Computed values

In2RuI8 [C2/m] by r²SCAN+rVV10 shifted to the HSE06 gap → refractive index n_b at 589 nm 2.31, n (λ = 589 nm, E at 15° to a) 2.52, 589 nm refractive index for polarization 15° off the c-axis 2.82
NaAgSnBr6 [P312] by r²SCAN+rVV10 shifted to the HSE06 gap → ordinary-ray index of refraction at a wavelength of 589 nm 2.08, index of refraction for c-polarized light (589 nm) 2.03